Computed values

## Nb2V2CN3 in Imm2
DFT-PBEsol results
remark: doubtful
average DOS within approximately ±0.4 eV of the Fermi level: 0.431 states/eV per atom

## HfZrTiN3 in P3m1, W substituting for Hf, 1 in 4
DFT-PBE results
average DOS within approximately ±0.4 eV of the Fermi level: 0.380 states/eV per atom

## ordered Zr0.5Ti0.5Si2 in Amm2, neutral Si monovacancy (site 4 of 4), supercell size: 30 atoms
rev-vdW-DF2 results
average DOS within approximately ±0.4 eV of the Fermi level: 0.305 states/eV per atom

## hafnium zirconium aluminum carbide (HfZr2AlC4) in Pmmm, neutral C monovacancy (next to 2 Al, 2 Hf and 2 Zr), supercell size: 32 atoms
DFT-PBEsol results
average DOS within approximately ±0.4 eV of the Fermi level: 0.239 states/eV per atom

## BiSbMnFeO6 in R3
DFT (r2SCAN) results
remark: doubtful
average DOS within approximately ±0.4 eV of the Fermi level: 0.391 states/eV per atom
spin polarization around the Fermi energy: -47.49 %

## intermetallic Cu3Al4 in C2/m, neutral B interstitial, supercell size: 35 atoms
DFT (r2SCAN) results
average DOS within approximately ±0.4 eV of the Fermi level: 0.302 states/eV per atom

## zirconium tantalum aluminum carbide (Zr3Ta3Al2C4) in P-3m1, N dopant on a C site (site 2 of 2), N doping level: 25%
LAK results
average DOS within approximately ±0.4 eV of the Fermi level: 0.307 states/eV per atom

## intermetallic KPb2 in Fd-3m, neutral K monovacancy, supercell size: 24 atoms
PBEsol+D3(BJ) results
average DOS within approximately ±0.4 eV of the Fermi level: 0.380 states/eV per atom